Within HSEsol, the (11-20) face of PbSnSSe in R3m (film 8.4 angstroms in thickness) is found to have a theoretical band-gap energy of 1.39 eV.
Within r2SCAN+D3(BJ)-ATM, the (11-20) face of Ga2BSbAs2 in P3m1 (film 9.7 angstroms in thickness) is found to have a theoretical band-gap energy of 0.82 eV.
ScGe2SbSe5 in P3m1 was studied in rev-vdW-DF2, where its theoretical band-gap energy equals 0.59 eV.
Within r2SCAN+rVV10, a two-dimensional crystal of LaYGeI2 in R3m (1-layer slab) is found to have a theoretical band-gap energy of 0.50 eV.
Experiment gives bulk Fe (phase not stated) a band gap of 0 eV (a metal, no gap). The (110) face of Fe (iron) in Fm-3m (film 6.0 angstroms in thickness) was studied in revPBE (remark: doubtful), where its theoretical band-gap energy equals 0.00 eV.
LaCo2Ge in R-3m was studied in DFT-PBE, where its theoretical band-gap energy equals 0.00 eV.
When InGaO3 (β-Ga2O3 type, C2/m) is measured, the band gap is 3.3 eV (approximate). InGaO3 in Cm was studied in HSE06@PBE, where its theoretical band-gap energy equals 2.74 eV.
Within DFT-PBE, a two-dimensional crystal of SnGeH (H → Br in the outermost H layer) is found to have a theoretical band-gap energy of 0.00 eV.